Computed values

We ran Eliashberg theory (on r2SCAN's linear response, with PBEsol's spin-orbit correction) on ZnHf3O in Cmcm and found that its Sommerfeld coefficient γ in r2SCAN, with any correction for spin-orbit coupling is 8.93 mJ/(mol K²), its superconducting temperature by anisotropic Eliashberg theory in r2SCAN, with any correction for spin-orbit coupling is 1.1 K, its electron-phonon coupling λ is 0.50, its superconducting temperature by isotropic Eliashberg theory is 1.0 K, its spread of the superconducting gap over the Fermi surface in r2SCAN, with any correction for spin-orbit coupling is 25 % and its London penetration depth without defects is 64.8 nm.
When Magnéli phase V5O9(10-2) surface is calculated with r2SCAN, the work function is 4.97 eV.